Computed values

Compound  Case  Theory  Remark  Result
α-quartz silica  P substituting for Si next to N substituting for O (PSi–NO), charge 0, C1 symmetry, local vibrational mode: the highest of 3, shared by the defect's P and N  PBEsol at r2SCAN's lattice  its lab check passed, but had no case like this  harmonic frequency 1368 cm-1
bond-breaking step that turns adsorbed CH2N into adsorbed HCN plus hydrogen adatom on Al/Ir-terminated IrAl(110)  -  optB88-vdW//rev-vdW-DF2  the same calculation in rev-vdW-DF2 missed its lab check  activation energy from the adsorbed reactant 1.25 eV